Computed values

* Ba$_{10}$Sr$_6$Ca (space group No. 162): r²SCAN density of states at the Fermi energy 1.04 per eV per atom
* C$_9$H$_4$FeN$_2$O$_4$ (space group No. 14): r2SCAN+rVV10 b-axis electron effective mass 5.2 m_e, m$_e$* at 15° from a 46 m_e
* C$_{20}$H$_{10}$F$_2$N$_2$O$_2$ (space group No. 2): r2SCAN+rVV10 2p-projected electron count per C site in the occupied bands 2.6, carbon 2p band centre (filled states only, valence band top at zero) -5.30 eV, 1s-projected electron count per H site in the occupied bands 0.7, hydrogen 1s band centre (filled states only, valence band top at zero) -6.28 eV, 2p-projected electron count per O site in the occupied bands 4.1, oxygen 2p band centre (filled states only, valence band top at zero) -5.15 eV
* ScTa$_4$S$_8$ (space group No. 194): r²SCAN (remark: metallic, and in good metals electrons carry most of the heat) B/G 1.48, longitudinal acoustic velocity 4.90 km/s, transverse elastic wave velocity v$_t$ 2.92 km/s, average sound velocity 3.24 km/s, Θ$_D$ 360 K, κ$_{ph}$,min 0.84 W/(m K)
* Ca$_2$Pd$_3$CuGe$_4$ (space group No. 115): r²SCAN (remark: metallic, and in good metals electrons carry most of the heat) B/G 3.80, longitudinal acoustic velocity 4.39 km/s, transverse elastic wave velocity v$_t$ 1.94 km/s, average sound velocity 2.19 km/s, Θ$_D$ 246 K, κ$_{ph}$,min 0.66 W/(m K)
* KMgSbTe$_3$ (space group No. 11): r2SCAN+rVV10 Mg–Te nearest-neighbor distance 2.78 Å, Sb–Te nearest-neighbor distance 2.85 Å, K–Te nearest-neighbor distance 3.56 Å
* CaMnB$_4$ (space group No. 55): r²SCAN minimum B–B interatomic distance 1.72 Å, Mn–B nearest-neighbor distance 2.22 Å, Ca–B nearest-neighbor distance 2.60 Å
* LaIn$_3$ (space group No. 194): r²SCAN L* 88, color coordinate a* -1, CIE b* 4, C*$_{ab}$ 5